First-principles data

Calculations on a neutral Te atom on Si's site in bare Si(001)(2×1) in a four-dimer periodic model (1.18 nm² surface cell) with HSE06-D3(BJ)//r2SCAN+rVV10 (remark: r2SCAN+rVV10 missed its lab check; includes a rearrangement of the surface; its electronic state is in doubt) yield a segregation energy from the ninth atomic layer to the top atomic layer (negative if favourable) of -3.54 eV, a segregation energy from the ninth atomic layer to the third atomic layer (under a dimer row) (negative if favourable) of -1.01 eV and a segregation energy from the ninth atomic layer to the fourth atomic layer (under a dimer row) (negative if favourable) of -1.36 eV.

With rev-vdW-DF2//r2SCAN+rVV10, we obtain for a neutral B atom on Si's site in 2 × 1 H-covered (001) surface of cubic 3C-SiC (1.52 nm² surface cell) (remark: r2SCAN+rVV10 missed its lab check; a carrier lies partly on the slab's underside; may include the trapping of the dopant's carrier) a segregation energy from the ninth atomic layer to the top atomic layer (negative if favourable) of -1.01 eV, a segregation energy from the ninth atomic layer to the third atomic layer (between the dimer rows) (negative if favourable) of 0.29 eV and a segregation energy from the ninth atomic layer to the top atomic layer, with that site's H gone to the gas as ½ H2 (negative if favourable) of -1.17 eV.

Calculations on a neutral Sb atom on Si's site in H-covered Si(001)-2×1, strained by +1.5% in its plane (2.44 nm² cell) with HSE06-D3(BJ)//r2SCAN+rVV10 (remark: r2SCAN+rVV10 missed its lab check; a state is metallic, and so sensitive to the k-mesh; its electronic state is in doubt) yield a segregation energy from the ninth atomic layer to the top atomic layer (negative if favourable) of 0.34 eV, a segregation energy from the ninth atomic layer to the second atomic layer (negative if favourable) of -0.06 eV, a segregation energy from the ninth atomic layer to the third atomic layer (between the dimer rows) (negative if favourable) of -0.10 eV, a segregation energy from the ninth atomic layer to the third atomic layer (under a dimer row) (negative if favourable) of 0.07 eV, a segregation energy from the ninth atomic layer to the fourth atomic layer (between the dimer rows) (negative if favourable) of -0.11 eV and a segregation energy from the ninth atomic layer to the fourth atomic layer (under a dimer row) (negative if favourable) of 0.09 eV.